Within r2SCAN, In7GaSn4 (#12) is found to have a reflectivity for light of wavelength 450 nm of 83 %, a reflectivity for light of wavelength 550 nm of 83 %, a reflectivity for light of wavelength 633 nm of 83 % and a reflectivity for light of wavelength 650 nm of 82 %.
FeRuRhGa (#216) was studied in r2SCAN, where its reflectivity for light of wavelength 450 nm equals 63 %, its reflectivity for light of wavelength 550 nm equals 55 %, its reflectivity for light of wavelength 633 nm equals 58 % and its reflectivity for light of wavelength 650 nm equals 58 %.